DFT results

crystal & symmetry & case & theory & result \\
\hline
Cs$_{10}$Ge$_{4}$MoS$_{16}$ & No. 8 & (010) facet & DFT (r2SCAN) & surface energy σ 0.1 J m⁻² \\
MgBeSe2 & I-42d & - & r2SCANh & net magnetic moment μ 0.0 μB/atom \\
AuGeSe$_{3}$ & No. 2 & - & r2SCAN+rVV10 & enthalpy of formation -0.2 eV atom⁻¹ \\
Ti4CrGa3 & I4/mcm & double counting: fixed, bands: pbesol, kelvin: 600 & PBEsol+DMFT at 600 K with a fixed double counting, paramagnetic & band gap of the paramagnetic state from DMFT 0.0 eV; DFT+DMFT mass enhancement factor 1.45; DMFT-calculated electronic heat capacity coefficient per f.u. 35.0 mJ/(mol K²); long-time local moment from DMFT 1.01 μ_B; equal-time local moment from DMFT 2.43 μ_B \\
calcium titanium oxide (Ca$_{3}$TiO$_{5}$) & No. 4 & non-spin-polarized & DFT (r2SCAN) & mass per unit volume 3.44 g/cm³; cohesive energy 6.04 eV atom⁻¹ \\
Sb$_{2}$Te$_{2}$S & No. 166 & - & hybrid DFT (HSE06) & calculated direct band gap 0.45 eV \\
TiP3N6 & C2/c & - & r2SCAN+rVV10 & calculated E$_{gap}$ 0.6 eV \\
manganese palladium boride (Mn$_{2}$Pd$_{2}$B) & No. 123 & - & DFT (r2SCAN) & net magnetic moment μ 0.0 μB/atom \\
Li$_{2}$Mg$_{3}$BiSbTe & No. 156 & - & hybrid DFT (HSE06) & calculated direct band gap 1.74 eV \\
MgPO4 & P-1 & no spin & r2SCAN+U & V/N 11 Å³ per atom \\
V$_{2}$SiO$_{4}$ & No. 227 & - & r2SCAN+U & formation energy with respect to competing phases -34 meV/atom \\
YMgIr$_{2}$BeZn & No. 8 & - & DFT (r2SCAN) & shear modulus G 59 GPa; elastic modulus (E) 156 GPa \\